First-principles data

Q: What does PBEsol give for Lu2InF7 (Cmmm, No. 65)?
A: The median of the optical transition energies is 9.638 eV.

Task: estimate the r²SCAN result for stannite Cu2CdGeSe4.
Answer: median of the optical transition energies 2.963 eV

Task: estimate the evGW0@r2SCAN result for Zn4As5P3 (P1, No. 1).
Answer: median of the optical transition energies 5.194 eV

Task: estimate the LDA result for BeO (P42/mnm).
Answer: median of the optical transition energies 13.81 eV

Task: estimate the HSE06 result for MgTe (Fm-3m).
Answer: median of the optical transition energies 5.146 eV

Q: What does r²SCAN give for monoclinic ZrMo2O8 (C2/c, No. 15)?
A: The median of the optical transition energies is 6.924 eV.

Task: estimate the HSEsol result for AgZnInS3 (P1, No. 1).
Answer: median of the optical transition energies 6.635 eV

Q: What does HSE12 give for InGaZnO4 (Cm, No. 8)?
A: The median of the optical transition energies is 11.53 eV.

Q: What does PBEsol give for Cu2Ga2TeS3 (C2, No. 5)?
A: The median of the optical transition energies is 4.017 eV and the mixing energy relative to CuGaTe2 and CuGaS2 in the I-42d structure is 37.23 meV atom⁻¹.

Q: What does PBEsol give for HfO2 (Pbcn, No. 60)?
A: The median of the optical transition energies is 8.546 eV.

Q: What does HSE06+BSE give for KAlSeS (C2)?
A: The median of the optical transition energies is 6.414 eV.

Task: estimate the AK13 result for Mg3Cd2BeS3Te3 (Cm, No. 8).
Answer: median of the optical transition energies 6.774 eV

Task: estimate the HSE06 result for Cd8S6TeSe (Pm, No. 6).
Answer: median of the optical transition energies 6.519 eV and mixing energy relative to Cd4S3Te and Cd4S3Se in the R3m structure 0.625 meV atom⁻¹

Q: What does r²SCAN give for the V_O^0 defect in CdO (Pm-3n, No. 223) (periodic cell with 24 atoms)?
A: The median of the optical transition energies is 3.115 eV.

Q: What does HSE06 give for CaAg2GeS4 (I222, No. 23)?
A: The median of the optical transition energies is 6.830 eV.

Q: What does HSE06 give for Hf2Ti4SiGeO16 (Immm)?
A: The median of the optical transition energies is 8.510 eV.

Task: estimate the HSE06 result for Mg2AgGaS4 (Fmm2, No. 42).
Answer: median of the optical transition energies 7.851 eV

Task: estimate the HSE06+BSE result for RbAlSe2 (C2/c, No. 15).
Answer: median of the optical transition energies 6.320 eV

Q: What does PBEsol give for Y5BiSc2O12 (P1)?
A: The median of the optical transition energies is 7.748 eV and the mixing energy relative to Y3ScO6 and Bi3ScO6 in the R-3 structure is 5.054 meV atom⁻¹.

Q: What does TM give for Au2SiO3 (Cc, No. 9)?
A: The median of the optical transition energies is 5.678 eV.

Q: What does HSE06+BSE give for Ca4H7F (P-43m, No. 215)?
A: The median of the optical transition energies is 4.807 eV.

Task: estimate the PBE0 result for Sb2SSe2 (C2/m).
Answer: median of the optical transition energies 3.324 eV

Task: estimate the PBEsol result for Rh2P2SeS (P21).
Answer: median of the optical transition energies 3.207 eV and mixing energy relative to RhPSe and RhPS in the P213 structure 14.07 meV atom⁻¹

Task: estimate the r²SCAN result for Ba2Y2AgAuTe6 (Amm2, No. 38).
Answer: median of the optical transition energies 4.174 eV and mixing energy relative to BaYAgTe3 and BaYAuTe3 in the Cmcm structure -0.222 meV atom⁻¹

Q: What does r2SCAN+D3(BJ) give for SnBiSe3 (R-3)?
A: The median of the optical transition energies is 3.413 eV.

Task: estimate the HSE06 result for β-GaN.
Answer: median of the optical transition energies 9.469 eV

Task: estimate the HSE06 result for Si4AsN3O2 (P1, No. 1).
Answer: median of the optical transition energies 9.347 eV

Q: What does r2SCAN+rVV10 give for Sn (P43212, No. 96)?
A: The median of the optical transition energies is 1.801 eV.

Task: estimate the evGW0@r2SCAN result for InGa4Sb5 (Imm2, No. 44).
Answer: median of the optical transition energies 3.895 eV

Task: estimate the r²SCAN result for SrIn2S4 (I422, No. 97).
Answer: median of the optical transition energies 6.255 eV

Task: estimate the r2SCAN+rVV10 result for Ga4TeSeS2 (Cm).
Answer: median of the optical transition energies 5.126 eV

Task: estimate the r²SCAN result for Sr8SnPbO12 (R-3, No. 148).
Answer: median of the optical transition energies 8.701 eV and mixing energy relative to Sr4SnO6 and Sr4PbO6 in the R-3c structure 0.546 meV atom⁻¹